Calculated properties

PBE gives orthorhombic CrCoB2 (chromium cobalt boride) (Pmc21, orthorhombic) a formation energy of -0.38 eV/atom.
r2SCAN predicts that monoclinic Rb2Au2ZnAs2 (rubidium gold zinc arsenide) (C2/m, monoclinic) has a formation energy of -0.50 eV/atom.
HSEsol gives triclinic CsInSn2Se6 (cesium indium tin selenide) (P1, triclinic) a formation energy of -0.69 eV/atom.
r2SCAN predicts that tetragonal TiV2H (titanium vanadium hydride) (P4/nmm, tetragonal) has a formation energy of -0.15 eV/atom.
r2SCAN predicts that tetragonal Na4SiS4 (P-421c, tetragonal) has a formation energy of -1.26 eV/atom.
r2SCAN predicts that cubic Eu3TlC (europium thallium carbide) (Pm-3m, cubic) has a formation energy of -0.12 eV/atom.
r2SCAN predicts that TlCuZrSe3 (Cmcm) has a formation energy of -1.03 eV/atom.
r2SCAN+rVV10 predicts that tetragonal ReOCl4 (I4, tetragonal) has a formation energy of -1.07 eV/atom.
r2SCAN predicts that orthorhombic NaGaBr2Cl2 (Fmm2, orthorhombic) has a formation energy of -1.44 eV/atom.
r2SCAN gives hexagonal Hf9Os4Si (hafnium osmium silicide) (P63/mmc, hexagonal) a formation energy of -0.51 eV/atom.
r2SCAN gives triclinic Ti4Si2O11 (P-1, triclinic) a formation energy of -3.14 eV/atom.
r2SCAN gives orthorhombic ReNF (Pmn21, orthorhombic) (without spin polarization) a formation energy of -0.90 eV/atom.
PBE predicts that tetragonal CuGaCl4 (copper gallium chloride) (P-42c, tetragonal) has a formation energy of -0.95 eV/atom.
r2SCAN+U predicts that orthorhombic BaCo2O4 (barium cobalt oxide) (Cmce, orthorhombic) has a formation energy of -1.63 eV/atom.
r2SCAN+U gives monoclinic CsV2F7 (cesium vanadium fluoride) (C2, monoclinic) a formation energy of -3.15 eV/atom.
r2SCAN gives tetragonal Cs4AgAu3 intermetallic (P4/mmm, tetragonal) a formation energy of -0.24 eV/atom.